Formula, Space group, System, Theory, Isotropic ¹⁷O hyperfine coupling a [MHz], Axial ¹⁷O hyperfine coupling b (A∥ = a + 2b) [MHz], Quadrupole coupling eQVzz/h of ¹⁷O [MHz], Net spin on the atom (in its Voronoi cell) [electrons]
α-Al₂O₃, "R3̄c, #167", "carbon–hafnium complex (C_O–Hf_Al), charge 0, spin 1/2, about C1 symmetry, nucleus: O with 4 Al at 1.85 to 2.01 Å, 2.67 Å from the atom with the most spin", PBEsol on HSE06 geometries, -11.7, -6.27, 2.52, 0.039
monoclinic HfO2, P21/c, "In on Hf's site next to interstitial H, charge +1, spin 1/2, about C1 symmetry, nucleus: O with 2 Hf at 2.06 to 2.09 Å and 1 In at 2.07 Å, 2.72 Å from the atom with the most spin", DD-PBE0 on HSE06 geometries, -6.44, -5.65, -2.87, 0.031